{"formula": "Cs4CuAu2Ag", "sg": "#25", "xc": "r²SCAN", "mean distance from Cu to its 2 nearest neighbours [Å]": 2.559}
{"formula": "Cs2Mg2CuAgSe4", "sg": "#12", "xc": "HSE06", "mean distance from Cu to its 2 nearest neighbours [Å]": 2.279, "mean distance from Ag to its 2 nearest neighbours [Å]": 2.493}